DFT results

α-AlF3(01-12) at its fivefold-coordinated site, ligand transfer F* + GaCl3 → Cl* + GaFCl2, which hands Cl to a top Al atom (originally bonded to 5 F), periodic surface cell, 1.92 nm² in area | RPBE//r2SCAN+rVV10 (remark: not checked against measurements) | energy of the most stable bound configuration located relative to reactants at infinite separation: -0.28 eV
ZnF2(110) surface, ligand transfer F* + AlCl3 → Cl* + AlFCl2, which hands Cl to a top Zn atom (originally bonded to 5 F), periodic surface cell, 1.65 nm² in area | rev-vdW-DF2//r2SCAN+rVV10 (remark: not checked against measurements) | energy of the most stable bound configuration located relative to reactants at infinite separation: -2.89 eV | ΔE_rxn from the most strongly bound state found to the separated products: 2.36 eV
fluorinated wurtzite ZnO(10-10), with 11.9 F per nm², ligand transfer F* + Ga(NMe2)3 → NMe2* + GaF(NMe2)2, which hands NMe2 to a top Zn atom (originally bonded to 4 F and 1 O), 1.34 nm² cell | HSE06-D3(BJ)//r2SCAN+rVV10 (remark: not checked against measurements; its electronic state is in doubt; the surface is metastable, as it has a lower form) | energy of the most stable bound configuration located relative to reactants at infinite separation: -2.39 eV | ΔE_rxn from the most strongly bound state found to the separated products: 1.69 eV
β-ZrF4(100) surface, ligand transfer F* + TiBr4 → Br* + TiFBr3, which hands Br to a top Zr atom (originally bonded to 6 F), periodic surface cell, 1.54 nm² in area | rev-vdW-DF2//r2SCAN+rVV10 (remark: not checked against measurements) | energy of the most stable bound configuration located relative to reactants at infinite separation: -0.56 eV | ΔE_rxn from the most strongly bound state found to the separated products: 0.66 eV